Calculated properties

| Compound | Case | Method | Average length of the bonds undergoing the stretching vibration [Å] |
|---|---|---|---|
| OH-terminated α-cristobalite SiO2(101) with 4.9 single Si-OH groups per nm² | band of the O-H stretch of OH bonded to Si (2 modes per cell) at the reacting site before the step O-H* + InMe3 → O-InMe2* + CH4, 1.6 nm² cell | rev-vdW-DF2 | 0.976 |